Simulation summary

formula	symmetry	theory	result
AuCs4SF	I4mm, tetragonal	r2SCAN+rVV10	formation energy -1.42 eV/atom
Ba8P4OF2	I4/mmm, tetragonal	r2SCAN+rVV10	electron density of states mass 0.96 m_e; effective density of conduction states at 300 K 2.3e+19 per cm³; distance to the next conduction band 0.15 eV; hole mass 0.59 m_e; hole density of states mass 1.1 m_e; effective density of valence states at 300 K 3e+19 per cm³